RhBi4 (Ia-3d): theory against experiment

Density: measured: 11 g/cm³ (α, X-ray); 11.24 g/cm³ (α, pycnometric) | calculated: r2SCAN+rVV10 11.05 g/cm³